DFT results

Formula; Case; Functional; Remark; Result
Al(C2H5)3* → Al(C2H5)2* + C2H5* on Al-terminated Al3Ta(110); -; RPBE//rev-vdW-DF2; this method puts whole depositions too far uphill; surface reaction energy ΔE, each adsorbate in its own cell -0.22 eV
surface reaction SiH2OH_ads → SiHOH_ads + H_ads on single-crystal Mo(111); -; r2SCAN+rVV10//rev-vdW-DF2; not checked against measurements; surface reaction energy ΔE, each adsorbate in its own cell -0.18 eV
the reaction CH3* → CH2* + H* on Ru(0001); -; RPBE//rev-vdW-DF2; not checked against measurements; surface reaction energy ΔE, each adsorbate in its own cell -0.12 eV
reaction CoCp2* → Co(Cp)* + (Cp)* on Al/Co-terminated CoAl(110); -; rev-vdW-DF2; "this method puts whole depositions too far uphill; the program warned about an electronic state"; surface reaction energy ΔE, each adsorbate in its own cell -1.50 eV
NH2NH* dissociation into NH2* and NH* on the N/Ti-terminated TiN(100) surface; -; optB88-vdW//rev-vdW-DF2; not checked against measurements; surface reaction energy ΔE, each adsorbate in its own cell -0.81 eV
dissociation of adsorbed TiF3 into adsorbed TiF2 and adsorbed F on the Si-terminated (021) surface of C49-TiSi2 (indexed with a < c < b); -; optB88-vdW//rev-vdW-DF2; "this method puts whole depositions too far uphill; the surface itself rearranges"; surface reaction energy ΔE, each adsorbate in its own cell 0.27 eV
surface reaction SiH3F_ads → SiH2F_ads + H_ads on single-crystal W(110); -; rev-vdW-DF2; not checked against measurements; surface reaction energy ΔE, each adsorbate in its own cell -0.34 eV
hydroxylated α-cristobalite SiO2(101) with 4.9 single silanols per nm²; etch step F2(g) → F (near the surface, with no covalent bond to it) + F (on the site's own Si), with none of the surface's bonds parted, where F isn't free, but shares its unpaired electron with O, 2.1 Å away (the first reaction of F2 near the Si-O back bond of (*O)3SiF), periodic surface cell, 1.63 nm² in area; r2SCAN+rVV10; "not checked against measurements; its electronic state is in doubt"; product energy with respect to the separated reactants 0.36 eV